Computed values

Compound & System & Method & Remark & Result \\
\hline
O_i near the a-SiO₂/a-InGaZnO₄ interface & 4.7 Å inside amorphous InGaZnO₄ from interface 1, coordinated by 1 In, 1 O and 1 Zn in the +2 charge state and by 1 Ga, 1 In and 1 Zn in the -2 state & HISS & one site in one model; a metastable level in HSE06; not converged with the cell's size; the same calculation in HSE06 missed its lab check & transition level above valence band of amorphous InGaZnO4 (-1/-2) 1.79 eV \\
N_O defect near the interface between amorphous Al₂O₃ and the amorphous InGaZnO₄ beneath it & a-InGaZnO₄ side, 2.7 Å from interface 2, local coordination 1 Ga + 2 In + 1 Zn & r2SCAN & one site in one model; a metastable level in HSE06; the glass itself may hold the carrier; a nearby site is lower; a lower state of another sort isn't counted; includes a wider rearrangement of the stack; an unsure charge correction; the same calculation in HSE06 missed its lab check & transition level above valence band of amorphous InGaZnO4 (+3/+2) 0.71 eV \\